InGa3Sb3As in Pmn21 by r2SCAN+rVV10 → net spin moment 0.00 μB/atom
orthorhombic TaTi$_3$O$_3$N in #25 by DFT-r2SCAN → ρ 7.63 g/cm3, ΔE vs. competing phases 47 meV/atom, cohesive energy (E$_{coh}$) 6.85 eV atom⁻¹, electronic density of states at the Fermi level N(E$_F$) 0.10 per eV per atom
orthorhombic Zn$_3$B$_4$O$_9$ in #35 by a calculation of effective masses (r2SCAN on HSE06's structure, without spin-orbit coupling) → vertical energy spacing from the valence band edge to the next band below 0.15 eV
SnSe2 in R-3m by r2SCAN+rVV10 → ρ 5.70 g/cm3, ΔE vs. competing phases 6 meV/atom, cohesive energy (E$_{coh}$) 3.37 eV atom⁻¹; vs experimental value: SnSe2 (P-3m1): cohesive energy 3.03 eV per atom (heats of formation); SnSe2 (trigonal, P-3m1): density 6.01 g/cm³
triclinic RbCsSiTe$_3$ in #2 by DFT-PBEsol → shear modulus μ 4 GPa, modulus of elasticity in tension 12 GPa
orthorhombic Os$_3$ReWZrSc$_2$ in #25 by DFT-r2SCAN → ρ 14.26 g/cm3, cohesive energy (E$_{coh}$) 7.07 eV atom⁻¹, electronic density of states at the Fermi level N(E$_F$) 0.41 per eV per atom
rhombohedral CsSbO$_3$ in #148 by r2SCAN+rVV10 → energy gain upon hole self-trapping 1.17 eV, self-trapped hole level depth 2.77 eV
hexagonal Fe$_4$ScB in #191 by DFT-r2SCAN → net spin moment 1.38 μB/atom
Sr3In2Ge3O12 in Ia-3d by r2SCAN+rVV10 → K$_0$ 130 GPa
rhombohedral ZnHf in #166, (0001) surface by DFT-r2SCAN → surface energy per unit area 1.80 J/m2
tetragonal magnesium selenide in #129 by r2SCAN+rVV10 → volume per atom 23.8 Å^3/atom
PtSbAs in Pca21, (010) surface by r2SCAN+rVV10 → valence band maximum below the vacuum level 5.18 eV
NdNiGe in I41md by DFT-PBEsol → ρ 7.80 g/cm3, electronic density of states at the Fermi level N(E$_F$) 0.77 per eV per atom
tetragonal Ti$_2$Ge in #139, O in an interstitial position by DFT-r2SCAN → binding energy of a single interstitial O atom 4.80 eV, ΔV$_{rel}$(O_i) 4.3 Å^3, ΔM$_{tot}$ of the cell on adding one O atom 3.37 μ_B
rhombohedral Ag$_{13}$Rb$_4$ in #166 by r2SCAN+rVV10 → net spin moment 0.00 μB/atom
triclinic Mg$_4$Fe$_8$PO$_{32}$S$_7$F$_8$ in #1 by r2SCAN+U → ρ 3.36 g/cm3, ΔE vs. competing phases 55 meV/atom